| Formula | Space group | Method | Debye mean of the sound speeds [km/s] | Highest sound speed in any direction [km/s] | Lowest sound speed in any direction [km/s] | Acoustic impedance of a polycrystal [MRayl] | Least lattice thermal conductivity at 300 K by Cahill's model [W/(m K)] |
|---|---|---|---|---|---|---|---|
| Bi₅AgS₈ | C2/m | DFT-r2SCAN | 1.82 | 3.80 | 1.20 | 20.7 | 0.41 |